First-principles data

When the Pb₂RaSe₂Te(011̄1) surface [P3̄m1, No. 164] is calculated with r²SCAN+rVV10, the surface energy is 0.42 J/m2.
We ran HSE on Al₂As₈Sn₃Zn₃ [I4̄3m, No. 217] and found that its calculated band gap is 0.85 eV.
When CrMoN₂ [P6₃/mmc, No. 194] is calculated with r²SCAN, the shear modulus is 163 GPa and the Young's modulus is 411 GPa.
We ran r²SCAN+rVV10 on Bi₂LiNaSe₂Te₂ [R3̄m, No. 166] and found that its shear modulus is 21 GPa and its Young's modulus is 53 GPa.